Calculated properties

With rev-vdW-DF2, we obtain for an adlayer of RuCp on Al/Ru-terminated RuAl(110) (in-plane cell area 1.01 nm²) (remark: not checked against measurements) an adlayer formation energy per adsorbate at 1.0/nm², with bulk Ru, gaseous CH4 and gaseous H2 as reference states of 4.90 eV, an adlayer formation energy per adsorbate at 2.0/nm², with bulk Ru, gaseous CH4 and gaseous H2 as reference states of 4.95 eV, an adlayer formation energy per adsorbate at 3.0/nm², with bulk Ru, gaseous CH4 and gaseous H2 as reference states of 5.06 eV and an adlayer formation energy per adsorbate at 3.9/nm², with bulk Ru, gaseous CH4 and gaseous H2 as reference states of 5.07 eV.
Calculations on an adlayer of HCOO on Ir(100) (1.19 nm² cell) with r2SCAN+rVV10//rev-vdW-DF2 yield a ΔEf per adsorbate at θ = 8.4 nm⁻² (ref. H2O(g), CH4(g), H2(g)) of 1.51 eV and a ΔEf per adsorbate at θ = 10.1 nm⁻² (ref. H2O(g), CH4(g), H2(g)) of 1.99 eV.